We ran r2SCAN on Nb8Re2O7 (P4/mmm) and found that its bulk modulus is 263 GPa.
When F4MgMn (Cmmm, #65) is calculated with r2SCAN+U, at 300 K with vibrations, the volume at 300 K with vibrations by r2SCAN+U is 12.17 Å³ per atom.